Computed values

[rev-vdW-DF2//r2SCAN+rVV10] bare Al(100) following sulfur adsorption, 3.1 × 10¹⁴ cm⁻² S added, reaction S(g) → S(surface), in-plane supercell area: 1.27 nm2 (remark: r2SCAN+rVV10 missed its lab check; a rebuilt layer, which a real surface needn't reach): ΔE_r averaged over coverage from 0 to this value = -5.09 eV
[r2SCAN+rVV10] initially clean cubic TaN(100) after adsorption of 20.8 F atoms per nm², reaction HF(g) → F(surface) + 1/2 H2(g), in-plane supercell area: 0.77 nm2 (remark: not checked against measurements; a rebuilt layer, which a real surface needn't reach; r2SCAN+rVV10's magnetism here may be an artefact; the slab may be too thin; the starting surface has a lower form): ΔE_r averaged over coverage from 0 to this value = -1.83 eV
[HSE06//r2SCAN+rVV10] (010)-oriented α-MoO3 with 1.5 HCl/nm² adsorbed on a previously adsorbate-free surface, reaction HCl(g) → HCl(surface, split or whole), in-plane supercell area: 1.29 nm2 (remark: not checked against measurements; the slab may be too thin): ΔE_r averaged over coverage from 0 to this value = -0.01 eV, mean ΔE_rxn from 0.8 nm⁻² up to this coverage = -0.04 eV
[RPBE//r2SCAN+rVV10] monolayer MoS2, after adsorbing 8.6 H per nm², reaction 1/2 H2(g) → H(surface), 1.40 nm² cell (remark: not checked against measurements; a rebuilt layer, which a real surface needn't reach; its electronic state is in doubt): ΔE_r averaged over coverage from 0 to this value = 0.98 eV, mean ΔE_rxn from 5.7 nm⁻² up to this coverage = 0.73 eV
[r2SCAN+rVV10] Si0.5Ge0.5(100)-p(2×2) buckled dimers + 8.2 H/nm² (adsorbed on the bare surface), reaction H(g) → H(surface), in-plane supercell area: 1.23 nm2 (remark: this method missed its lab check on metals; a rebuilt layer, which a real surface needn't reach; one random arrangement of the alloy): ΔE_r averaged over coverage from 0 to this value = -3.03 eV
[RPBE//r2SCAN+rVV10] initially clean ZrN(100) after adsorption of 1.2 O atoms per nm², reaction 1/2 O2(g) → O(surface), in-plane supercell area: 0.84 nm2 (remark: not checked against measurements; a rebuilt layer, which a real surface needn't reach): ΔE_r averaged over coverage from 0 to this value = -3.22 eV
[r2SCAN+rVV10] hydroxylated monoclinic ZrO2(001), with 7.5 bridging OH per nm², after replacing 7.5 OH per nm² by F, reaction OH(surface) + 1/2 F2(g) → F(surface) + 1/2 O2(g) + 1/2 H2(g), in-plane supercell area: 1.07 nm2 (remark: not checked against measurements): ΔE_r averaged over coverage from 0 to this value = -0.74 eV
[RPBE//r2SCAN+rVV10] bare Ir(100) following bromine adsorption, 10.2 × 10¹⁴ cm⁻² Br added, reaction Br(g) → Br(surface), in-plane supercell area: 1.18 nm2 (remark: r2SCAN+rVV10 missed its lab check): ΔE_r averaged over coverage from 0 to this value = -1.93 eV
[r2SCAN+rVV10] bare Rh(111) following oxygen adsorption, 5.4 × 10¹⁴ cm⁻² O added, reaction H2O(g) → O(surface) + H2(g), in-plane supercell area: 0.75 nm2 (remark: this method missed its lab check; r2SCAN+rVV10's magnetism here may be an artefact): ΔE_r averaged over coverage from 0 to this value = 0.32 eV
[rev-vdW-DF2//r2SCAN+rVV10] bare Ta(110) following oxygen adsorption, 6.5 × 10¹⁴ cm⁻² O added, reaction 1/2 O2(g) → O(surface), in-plane supercell area: 0.92 nm2 (remark: r2SCAN+rVV10 missed its lab check): ΔE_r averaged over coverage from 0 to this value = -5.02 eV, mean ΔE_rxn from 4.3 nm⁻² up to this coverage = -4.86 eV
[rev-vdW-DF2//r2SCAN+rVV10] initially bare Pd(111), after adsorbing 7.6 F per nm², reaction HF(g) → F(surface) + 1/2 H2(g), 0.79 nm² cell (remark: r2SCAN+rVV10 missed its lab check; a rebuilt layer, which a real surface needn't reach; its electronic state is in doubt; r2SCAN+rVV10's magnetism here may be an artefact): ΔE_r averaged over coverage from 0 to this value = 0.65 eV
[rev-vdW-DF2//r2SCAN+rVV10] 0.7 O per nm² adsorbed on fully H-capped Ge(110) (one H on every topmost Ge), reaction 1/2 O2(g) → O(surface), in-plane supercell area: 1.36 nm2 (remark: r2SCAN+rVV10 missed its lab check on metals): ΔE_r averaged over coverage from 0 to this value = -2.52 eV
[r2SCAN+rVV10] bare 2×2-reconstructed Si(111) containing adatoms and rest atoms, following bromine adsorption to 2.6 × 10¹⁴ cm⁻², reaction HBr(g) → Br(surface) + 1/2 H2(g), in-plane supercell area: 1.53 nm2 (remark: this method missed its lab check on metals): ΔE_r averaged over coverage from 0 to this value = -1.93 eV
[r2SCAN+rVV10] diamond(111), with one H on each top C atom, after adsorbing 2.3 O per nm², reaction 1/2 O2(g) → O(surface), in-plane supercell area: 0.88 nm2 (remark: this method missed its lab check on metals): ΔE_r averaged over coverage from 0 to this value = -1.72 eV, mean ΔE_rxn from 1.1 nm⁻² up to this coverage = -1.79 eV
[r2SCAN+rVV10] W(110), with half a layer of O in threefold hollows (2×1), after adsorbing 14.2 F per nm², reaction HF(g) → F(surface) + 1/2 H2(g), 1.13 nm² cell (remark: this method missed its lab check; a rebuilt layer, which a real surface needn't reach): ΔE_r averaged over coverage from 0 to this value = -0.81 eV
[RPBE//r2SCAN+rVV10] HCl-covered rutile GeO2(110) (2.8 HCl/nm², initially bare), reaction HCl(g) → HCl(surface, split or whole), in-plane supercell area: 1.07 nm2 (remark: not checked against measurements; sensitive to the slab's thickness): ΔE_r averaged over coverage from 0 to this value = -0.89 eV, mean ΔE_rxn from 1.9 nm⁻² up to this coverage = -0.84 eV
[RPBE//r2SCAN+rVV10] bare Nb(110) following oxygen adsorption, 3.3 × 10¹⁴ cm⁻² O added, reaction H2O(g) → O(surface) + H2(g), in-plane supercell area: 0.92 nm2 (remark: r2SCAN+rVV10 missed its lab check): ΔE_r averaged over coverage from 0 to this value = -2.16 eV
[rev-vdW-DF2//r2SCAN+rVV10] pristine monoclinic WO3(001) slab after swapping 0.9 O atoms per nm² for 2 Br atoms each, reaction O(surface) + 2 HBr(g) → 2 Br(surface) + H2O(g), in-plane supercell area: 1.08 nm2 (remark: not checked against measurements): ΔE_r averaged over coverage from 0 to this value = -0.39 eV
[HSE06//r2SCAN+rVV10] (1-102)-oriented α-Al2O3 with 0.8 HF/nm² adsorbed on a previously adsorbate-free surface, reaction HF(g) → HF(surface, split or whole), in-plane supercell area: 1.22 nm2 (remark: not checked against measurements): ΔE_r averaged over coverage from 0 to this value = -1.98 eV
[(RPA+rSE)@PBEsol//r2SCAN+rVV10] initially bare bixbyite In2O3(111), after adsorbing 6.8 HCl per nm², reaction HCl(g) → HCl(surface, split or whole), 1.78 nm² cell (remark: not checked against measurements; a rebuilt layer, which a real surface needn't reach): ΔE_r averaged over coverage from 0 to this value = -1.42 eV
[r2SCAN+rVV10] C54-TiSi2(001), restructured from the clean surface, after adsorbing 5.1 O per nm², reaction H2O(g) → O(surface) + H2(g), in-plane supercell area: 1.57 nm2 (remark: not checked against measurements; a rebuilt layer, which a real surface needn't reach): ΔE_r averaged over coverage from 0 to this value = -1.74 eV
[rev-vdW-DF2//r2SCAN+rVV10] initially bare tetragonal SrTiO3(001), TiO2-ended, after replacing 5.0 O per nm² by S, reaction O(surface) + 1/2 S2(g) → S(surface) + 1/2 O2(g), 1.21 nm² cell (remark: not checked against measurements; a rebuilt layer, which a real surface needn't reach): ΔE_r averaged over coverage from 0 to this value = 1.67 eV
[RPBE//r2SCAN+rVV10] (0001) surface of AlN with an F : top-Al ratio of 3 : 4, loaded with 6.0 HF/nm², reaction HF(g) → HF(surface, split or whole), in-plane supercell area: 1.00 nm2 (remark: not checked against measurements; a rebuilt layer, which a real surface needn't reach; the polar slab has an unscreened field): ΔE_r averaged over coverage from 0 to this value = -1.64 eV, mean ΔE_rxn from 4.0 nm⁻² up to this coverage = -1.55 eV
[rev-vdW-DF2//r2SCAN+rVV10] initially bare GaAs(110), after adsorbing 3.0 Br per nm², reaction 1/2 Br2(g) → Br(surface), 1.35 nm² cell (remark: r2SCAN+rVV10 missed its lab check on metals; a rebuilt layer, which a real surface needn't reach): ΔE_r averaged over coverage from 0 to this value = -1.58 eV, mean ΔE_rxn from 1.5 nm⁻² up to this coverage = -1.82 eV